Relaxed structures from a DFT study of interstitial Ag at the Cd core of the 30° Shockley partial in CdTe (F-43m)

They can include metastable forms and reference structures, such as a clean host or a free molecule. Learned potentials proposed many of the starting structures, and made any amorphous part.

The defect in the perfect supercell (AgCd288Te288, charge -1), relaxed in r2SCAN:
577
Lattice="24.0947 -22.7167 0 24.0947 22.7167 0 0 0 18.5481" pbc="T T T"
Te 24.091 -19.876 -0.001
Cd 26.768 -18.932 0
Te 18.738 -16.086 -0.001
Te 26.765 -16.092 0
Cd 21.415 -15.141 -0.001
Cd 29.44 -15.149 0.003
Te 13.386 -12.301 -0.001
Te 21.414 -12.303 -0.001
Te 29.433 -12.308 0.003
Cd 16.062 -11.355 -0.001
Cd 24.089 -11.357 0
Cd 32.097 -11.35 0.03
Te 16.062 -8.516 -0.001
Te 24.092 -8.518 0
Te 32.124 -8.516 -0.002
Cd 10.71 -7.57 -0.001
Cd 18.739 -7.571 -0.001
Cd 26.767 -7.571 0.002
Cd 34.794 -7.565 0.024
Te 10.709 -4.731 -0.001
Te 18.74 -4.732 0
Te 26.771 -4.732 0.001
Te 42.835 -4.729 0.004
Cd 5.355 -3.785 -0.001
Cd 13.386 -3.786 -0.001
Cd 21.417 -3.787 0
Cd 29.445 -3.783 0.003
Cd 37.464 -3.762 0.028
Te 5.353 -0.946 -0.001
Te 13.386 -0.946 -0.001
Te 21.42 -0.948 0
Te 29.45 -0.945 0
Te 37.479 -0.93 0.003
Te 45.511 -0.943 -0.001
Cd 0 0.002 -0.001
Cd 8.03 -0.002 -0.001
Cd 16.064 -0.005 0.001
Cd 24.097 -0.002 0
Cd 32.124 0.005 0.002
Cd 40.159 0.011 0.002
Te 8.029 2.839 0
Te 16.066 2.837 0.002
Te 24.099 2.837 0
Te 32.127 2.843 -0.001
Te 40.157 2.848 -0.001
Cd 10.706 3.779 0.001
Cd 18.745 3.778 -0.001
Cd 26.776 3.785 -0.001
Cd 34.803 3.793 -0.001
Cd 42.835 3.793 -0.001
Te 10.707 6.625 0.005
Te 26.776 6.624 -0.001
Te 34.804 6.63 -0.001
Cd 21.43 7.564 0
Cd 29.453 7.574 -0.001
Cd 37.48 7.577 -0.001
Te 29.452 10.413 -0.001
Cd 24.105 11.358 -0.002
Cd 32.129 11.361 -0.001
Te 24.099 14.197 0.002
Te 32.127 14.2 -0.001
Cd 26.778 15.146 0
Te 26.772 17.985 -0.001
Cd 21.423 18.936 0.001
Cd 16.12 11.322 0.09
Cd 22.754 -18.928 2.318
Te 22.752 -16.089 2.318
Te 30.782 -16.094 2.319
Cd 17.4 -15.14 2.318
Cd 25.428 -15.144 2.319
Te 17.4 -12.301 2.318
Te 25.425 -12.305 2.32
Te 33.465 -12.31 2.321
Cd 12.048 -11.355 2.317
Cd 20.076 -11.356 2.318
Cd 28.098 -11.358 2.324
Cd 36.131 -11.349 2.335
Te 12.047 -8.516 2.317
Te 20.078 -8.517 2.318
Te 28.109 -8.519 2.319
Te 36.14 -8.516 2.329
Cd 14.724 -7.57 2.317
Cd 22.754 -7.572 2.319
Cd 30.782 -7.569 2.322
Cd 38.808 -7.562 2.337
Te 6.693 -4.731 2.317
Te 14.725 -4.731 2.318
Te 22.756 -4.733 2.318
Te 30.787 -4.731 2.319
Te 38.824 -4.729 2.32
Cd 9.37 -3.786 2.317
Cd 17.402 -3.787 2.318
Cd 25.432 -3.786 2.32
Cd 33.46 -3.781 2.322
Cd 41.501 -3.774 2.324
Te 1.337 -0.945 2.318
Te 9.369 -0.946 2.318
Te 17.404 -0.947 2.319
Te 25.435 -0.948 2.319
Te 33.465 -0.944 2.318
Te 41.497 -0.939 2.319
Cd 4.015 0 2.317
Cd 12.047 -0.004 2.318
Cd 20.081 -0.004 2.318
Cd 28.111 0 2.319
Cd 36.138 0.012 2.324
Cd 44.176 0.006 2.318
Te 4.012 2.839 2.318
Te 12.047 2.838 2.319
Te 20.083 2.837 2.318
Te 28.113 2.839 2.318
Te 36.141 2.848 2.319
Te 44.171 2.844 2.318
Cd 6.689 3.782 2.319
Cd 14.724 3.779 2.319
Cd 22.761 3.781 2.318
Cd 30.789 3.789 2.318
Cd 38.819 3.793 2.318
Te 14.723 6.625 2.32
Te 22.763 6.622 2.318
Te 30.79 6.627 2.317
Te 38.818 6.631 2.318
Cd 17.407 7.537 2.321
Cd 9.361 7.564 2.325
Cd 25.441 7.571 2.318
Cd 33.466 7.576 2.317
Te 25.438 10.41 2.317
Te 33.466 10.415 2.317
Cd 20.115 11.366 2.321
Cd 28.116 11.359 2.317
Te 20.081 14.201 2.321
Te 28.113 14.198 2.318
Cd 22.764 15.149 2.319
Cd 30.79 15.146 2.318
Te 22.757 17.986 2.318
Cd 25.437 18.933 2.318
Te 17.434 10.39 2.363
Te 24.092 -19.875 4.636
Cd 26.769 -18.931 4.636
Te 18.738 -16.087 4.636
Te 26.768 -16.091 4.637
Cd 21.414 -15.142 4.636
Cd 29.443 -15.146 4.638
Te 13.385 -12.301 4.636
Te 21.413 -12.303 4.637
Te 29.446 -12.306 4.637
Cd 16.062 -11.355 4.636
Cd 24.089 -11.357 4.639
Cd 32.12 -11.359 4.64
Te 16.062 -8.516 4.636
Te 24.093 -8.518 4.637
Te 32.123 -8.52 4.638
Cd 10.71 -7.57 4.636
Cd 18.739 -7.571 4.636
Cd 26.769 -7.572 4.637
Te 10.709 -4.731 4.636
Te 18.741 -4.732 4.637
Te 26.772 -4.733 4.638
Te 34.804 -4.729 4.638
Te 42.838 -4.728 4.638
Cd 5.356 -3.785 4.636
Cd 13.386 -3.787 4.636
Cd 21.418 -3.788 4.637
Cd 29.447 -3.785 4.639
Cd 37.479 -3.779 4.64
Te 5.353 -0.946 4.636
Te 13.386 -0.947 4.636
Te 21.42 -0.949 4.636
Te 29.45 -0.946 4.637
Te 37.481 -0.942 4.637
Te 45.512 -0.943 4.636
Cd 0.001 0.003 4.636
Cd 8.03 -0.002 4.636
Cd 16.064 -0.004 4.637
Cd 24.097 -0.003 4.637
Cd 32.126 0.003 4.637
Cd 40.157 0.008 4.638
Te 8.029 2.838 4.637
Te 16.065 2.838 4.637
Te 24.099 2.837 4.636
Te 32.127 2.842 4.636
Te 40.157 2.845 4.636
Cd 10.706 3.779 4.638
Cd 18.745 3.775 4.638
Cd 26.776 3.785 4.636
Cd 34.803 3.792 4.638
Cd 42.834 3.791 4.636
Te 10.706 6.622 4.639
Te 18.749 6.617 4.641
Te 26.777 6.624 4.636
Te 34.803 6.63 4.636
Cd 13.381 7.564 4.642
Cd 21.427 7.566 4.637
Cd 29.453 7.574 4.636
Cd 37.48 7.577 4.636
Te 13.386 10.407 4.637
Te 21.429 10.407 4.641
Te 29.453 10.413 4.635
Cd 24.108 11.359 4.637
Cd 32.13 11.361 4.635
Te 16.069 14.201 4.638
Te 24.098 14.198 4.637
Te 32.127 14.2 4.636
Cd 26.777 15.146 4.636
Cd 18.747 15.153 4.642
Te 26.773 17.985 4.636
Cd 21.423 18.937 4.637
Cd 34.793 -7.564 4.651
Cd 16.053 11.366 4.657
Cd 22.755 -18.928 6.954
Te 22.753 -16.089 6.955
Te 30.784 -16.093 6.955
Cd 17.4 -15.14 6.954
Cd 25.429 -15.144 6.955
Te 17.399 -12.302 6.955
Te 25.431 -12.305 6.955
Te 33.463 -12.308 6.956
Cd 12.048 -11.355 6.954
Cd 20.075 -11.356 6.955
Cd 28.106 -11.359 6.955
Cd 36.136 -11.36 6.956
Te 12.047 -8.516 6.955
Te 20.078 -8.517 6.955
Te 28.108 -8.52 6.956
Te 36.146 -8.521 6.957
Cd 14.724 -7.571 6.955
Cd 22.754 -7.572 6.955
Cd 30.781 -7.571 6.956
Cd 38.819 -7.565 6.957
Te 6.693 -4.731 6.954
Te 14.725 -4.731 6.955
Te 22.756 -4.733 6.956
Te 30.788 -4.733 6.956
Te 38.822 -4.729 6.956
Cd 9.371 -3.786 6.954
Cd 17.402 -3.787 6.955
Cd 25.433 -3.787 6.956
Cd 33.462 -3.78 6.956
Cd 41.498 -3.777 6.955
Te 1.338 -0.945 6.954
Te 9.369 -0.946 6.955
Te 17.403 -0.947 6.955
Te 25.435 -0.948 6.956
Te 33.465 -0.943 6.956
Te 41.497 -0.941 6.955
Cd 4.016 0 6.954
Cd 12.047 -0.004 6.955
Cd 20.081 -0.008 6.955
Cd 28.111 0 6.955
Cd 36.142 0.005 6.955
Cd 44.175 0.006 6.954
Te 4.013 2.84 6.955
Te 12.047 2.837 6.955
Te 20.085 2.833 6.954
Te 28.113 2.839 6.955
Te 36.142 2.843 6.955
Te 44.172 2.843 6.954
Cd 6.689 3.783 6.955
Cd 14.725 3.778 6.955
Cd 22.762 3.781 6.955
Cd 30.789 3.788 6.955
Cd 38.818 3.792 6.954
Te 14.726 6.621 6.955
Te 22.764 6.621 6.954
Te 30.79 6.627 6.954
Te 38.818 6.63 6.954
Cd 9.364 7.568 6.955
Cd 17.403 7.563 6.954
Cd 25.441 7.57 6.954
Cd 33.466 7.577 6.954
Te 17.412 10.405 6.952
Te 25.443 10.41 6.954
Te 33.466 10.416 6.954
Cd 20.089 11.362 6.954
Cd 28.12 11.36 6.954
Te 20.085 14.199 6.955
Te 28.113 14.199 6.955
Cd 22.765 15.148 6.955
Cd 30.79 15.146 6.954
Te 22.759 17.986 6.954
Cd 25.437 18.933 6.954
Cd 16.051 11.368 9.244
Te 24.092 -19.875 9.273
Cd 26.769 -18.931 9.273
Te 18.738 -16.088 9.273
Te 26.768 -16.091 9.273
Cd 21.414 -15.142 9.273
Cd 29.443 -15.146 9.272
Te 13.385 -12.301 9.273
Te 21.413 -12.303 9.273
Te 29.446 -12.306 9.274
Cd 16.062 -11.355 9.273
Cd 24.089 -11.357 9.271
Cd 32.12 -11.359 9.271
Te 16.062 -8.516 9.273
Te 24.093 -8.518 9.274
Te 32.123 -8.52 9.275
Cd 10.71 -7.57 9.273
Cd 18.739 -7.571 9.273
Cd 26.768 -7.572 9.274
Cd 34.793 -7.564 9.263
Te 10.709 -4.731 9.273
Te 18.74 -4.732 9.274
Te 26.772 -4.733 9.274
Te 34.804 -4.729 9.275
Te 42.838 -4.728 9.272
Cd 5.356 -3.785 9.273
Cd 13.386 -3.787 9.273
Cd 21.418 -3.788 9.274
Cd 29.447 -3.784 9.273
Cd 37.48 -3.78 9.271
Te 5.353 -0.946 9.273
Te 13.386 -0.946 9.274
Te 21.42 -0.948 9.275
Te 29.45 -0.946 9.274
Te 37.481 -0.943 9.274
Te 45.512 -0.943 9.273
Cd 0.001 0.003 9.272
Cd 8.03 -0.002 9.273
Cd 16.064 -0.004 9.274
Cd 24.097 -0.003 9.274
Cd 32.125 0.003 9.274
Cd 40.157 0.008 9.271
Te 8.029 2.838 9.273
Te 16.065 2.838 9.274
Te 24.099 2.837 9.274
Te 32.127 2.842 9.273
Te 40.157 2.845 9.273
Cd 10.706 3.779 9.272
Cd 18.745 3.773 9.271
Cd 26.776 3.785 9.273
Cd 34.802 3.793 9.271
Cd 42.834 3.791 9.272
Te 10.707 6.621 9.272
Te 18.75 6.615 9.266
Te 26.777 6.624 9.273
Te 34.803 6.631 9.273
Cd 13.382 7.563 9.268
Cd 21.428 7.566 9.272
Cd 29.454 7.574 9.273
Cd 37.48 7.577 9.273
Te 13.386 10.406 9.275
Te 21.431 10.407 9.266
Te 29.452 10.413 9.274
Cd 24.11 11.359 9.27
Cd 32.129 11.361 9.273
Te 16.069 14.201 9.276
Te 24.098 14.198 9.274
Te 32.127 14.2 9.273
Cd 26.776 15.146 9.273
Cd 18.748 15.153 9.268
Te 26.773 17.985 9.273
Cd 21.423 18.937 9.272
Te 17.441 10.384 11.531
Cd 22.754 -18.928 11.591
Te 22.752 -16.089 11.591
Te 30.782 -16.094 11.591
Cd 17.4 -15.14 11.591
Cd 25.428 -15.145 11.591
Te 17.4 -12.301 11.591
Te 25.425 -12.305 11.591
Te 33.465 -12.31 11.591
Cd 12.048 -11.355 11.592
Cd 20.076 -11.356 11.591
Cd 28.098 -11.358 11.586
Cd 36.131 -11.348 11.576
Te 12.047 -8.516 11.592
Te 20.078 -8.517 11.592
Te 28.108 -8.519 11.593
Te 36.139 -8.516 11.586
Cd 14.724 -7.57 11.592
Cd 22.754 -7.572 11.592
Cd 30.782 -7.569 11.591
Cd 38.807 -7.564 11.578
Te 6.693 -4.731 11.592
Te 14.725 -4.731 11.592
Te 22.756 -4.733 11.593
Te 30.786 -4.731 11.593
Te 38.824 -4.73 11.592
Cd 9.37 -3.786 11.592
Cd 17.402 -3.787 11.592
Cd 25.432 -3.786 11.592
Cd 33.46 -3.782 11.591
Cd 41.502 -3.775 11.586
Te 1.337 -0.945 11.591
Te 9.369 -0.946 11.592
Te 17.403 -0.947 11.592
Te 25.435 -0.947 11.592
Te 33.465 -0.944 11.593
Te 41.497 -0.94 11.591
Cd 4.015 0 11.591
Cd 12.047 -0.004 11.592
Cd 20.081 -0.004 11.592
Cd 28.111 0.001 11.592
Cd 36.138 0.012 11.586
Cd 44.176 0.006 11.591
Te 4.012 2.839 11.591
Te 12.047 2.838 11.591
Te 20.083 2.837 11.592
Te 28.113 2.839 11.592
Te 36.141 2.848 11.59
Te 44.171 2.844 11.591
Cd 6.689 3.782 11.591
Cd 14.724 3.778 11.591
Cd 22.761 3.781 11.591
Cd 30.789 3.789 11.591
Cd 38.819 3.793 11.59
Te 14.723 6.624 11.591
Te 22.763 6.622 11.59
Te 30.79 6.627 11.592
Te 38.818 6.631 11.591
Cd 17.409 7.531 11.587
Cd 9.362 7.564 11.586
Cd 25.441 7.571 11.591
Cd 33.466 7.576 11.591
Te 25.438 10.41 11.592
Te 33.466 10.415 11.592
Cd 20.121 11.367 11.586
Cd 28.115 11.36 11.592
Te 20.08 14.201 11.591
Te 28.113 14.199 11.591
Cd 22.763 15.149 11.591
Cd 30.79 15.146 11.591
Te 22.757 17.986 11.591
Cd 25.437 18.933 11.591
Cd 16.131 11.311 13.801
Te 24.091 -19.876 13.91
Cd 26.768 -18.932 13.909
Te 18.738 -16.086 13.91
Te 26.765 -16.092 13.91
Cd 21.415 -15.141 13.91
Cd 29.44 -15.149 13.907
Te 13.386 -12.301 13.91
Te 21.414 -12.303 13.91
Te 29.433 -12.308 13.908
Cd 16.062 -11.355 13.91
Cd 24.089 -11.357 13.91
Cd 32.096 -11.349 13.88
Te 16.062 -8.516 13.91
Te 24.092 -8.518 13.911
Te 32.124 -8.515 13.915
Cd 10.709 -7.57 13.91
Cd 18.739 -7.571 13.91
Cd 26.767 -7.571 13.91
Cd 34.794 -7.565 13.892
Te 10.709 -4.731 13.91
Te 18.74 -4.732 13.911
Te 26.771 -4.732 13.911
Te 34.8 -4.731 13.915
Te 42.834 -4.73 13.907
Cd 5.355 -3.786 13.91
Cd 13.386 -3.786 13.91
Cd 21.417 -3.787 13.911
Cd 29.445 -3.783 13.91
Cd 37.463 -3.761 13.882
Te 5.353 -0.946 13.91
Te 13.386 -0.946 13.911
Te 21.419 -0.948 13.911
Te 29.449 -0.945 13.911
Te 37.479 -0.93 13.908
Te 45.51 -0.944 13.91
Cd 0 0.002 13.909
Cd 8.03 -0.002 13.91
Cd 16.064 -0.005 13.91
Cd 24.096 -0.002 13.911
Cd 32.124 0.005 13.909
Cd 40.159 0.011 13.907
Te 8.029 2.839 13.91
Te 16.066 2.838 13.909
Te 24.099 2.837 13.91
Te 32.127 2.842 13.91
Te 40.157 2.847 13.909
Cd 10.707 3.779 13.909
Cd 18.745 3.778 13.911
Cd 26.776 3.785 13.91
Cd 34.803 3.792 13.91
Cd 42.835 3.793 13.909
Te 10.707 6.625 13.907
Te 18.748 6.624 13.913
Te 26.776 6.625 13.91
Te 34.804 6.63 13.91
Cd 13.388 7.546 13.916
Cd 21.431 7.563 13.909
Cd 29.453 7.574 13.91
Cd 37.48 7.577 13.91
Te 13.389 10.414 13.918
Te 21.423 10.406 13.912
Te 29.452 10.413 13.91
Cd 24.104 11.358 13.91
Cd 32.129 11.361 13.91
Te 16.062 14.193 13.919
Te 24.098 14.197 13.908
Te 32.127 14.2 13.91
Cd 26.777 15.146 13.909
Cd 18.765 15.152 13.915
Te 26.772 17.985 13.91
Cd 21.423 18.935 13.908
Cd 22.756 -18.926 16.228
Te 22.753 -16.088 16.229
Te 30.773 -16.099 16.229
Cd 17.4 -15.14 16.228
Cd 25.429 -15.144 16.229
Te 17.4 -12.301 16.229
Te 25.427 -12.305 16.229
Te 33.385 -12.333 16.229
Cd 12.048 -11.355 16.228
Cd 20.076 -11.356 16.229
Cd 28.1 -11.356 16.23
Cd 36.005 -11.407 16.231
Te 12.047 -8.516 16.229
Te 20.078 -8.517 16.229
Te 28.106 -8.518 16.23
Te 36.148 -8.524 16.232
Cd 14.724 -7.57 16.229
Cd 22.754 -7.571 16.229
Cd 30.776 -7.566 16.231
Cd 38.822 -7.434 16.233
Te 6.692 -4.732 16.229
Te 14.725 -4.731 16.229
Te 22.756 -4.732 16.23
Te 30.784 -4.73 16.23
Te 38.819 -4.654 16.229
Cd 9.37 -3.786 16.229
Cd 17.402 -3.787 16.229
Cd 25.432 -3.786 16.23
Cd 33.455 -3.776 16.23
Cd 41.529 -3.762 16.229
Te 1.336 -0.946 16.229
Te 9.368 -0.946 16.229
Te 17.403 -0.946 16.229
Te 25.435 -0.947 16.23
Te 33.464 -0.941 16.23
Te 41.499 -0.93 16.229
Cd 4.014 -0.003 16.229
Cd 12.046 -0.004 16.229
Cd 20.081 -0.004 16.229
Cd 28.11 0.001 16.23
Cd 36.138 0.01 16.229
Cd 44.18 0.011 16.228
Te 4.009 2.837 16.229
Te 12.044 2.838 16.229
Te 20.083 2.837 16.229
Te 28.113 2.84 16.229
Te 36.142 2.847 16.229
Te 44.173 2.848 16.228
Cd 6.685 3.776 16.229
Cd 14.725 3.765 16.23
Cd 22.762 3.78 16.229
Cd 30.789 3.789 16.229
Cd 38.819 3.793 16.228
Te 14.727 6.614 16.231
Te 22.763 6.622 16.229
Te 30.79 6.627 16.229
Te 38.818 6.631 16.228
Cd 9.359 7.531 16.23
Cd 17.402 7.548 16.23
Cd 25.442 7.57 16.229
Cd 33.466 7.577 16.228
Te 17.4 10.414 16.225
Te 25.438 10.41 16.228
Te 33.466 10.415 16.228
Cd 20.103 11.367 16.229
Cd 28.116 11.36 16.228
Ag 14.698 12.311 16.202
Te 20.091 14.201 16.231
Te 28.112 14.199 16.229
Cd 30.789 15.146 16.228
Cd 22.776 15.151 16.229
Te 22.756 17.987 16.229
Cd 25.436 18.933 16.229
Te 34.8 -4.731 18.546
Te 18.748 6.623 18.546
Cd 13.387 7.549 18.545
Te 13.386 10.416 18.54
Te 21.423 10.406 18.546
Te 16.062 14.199 18.544
Cd 18.764 15.153 18.546
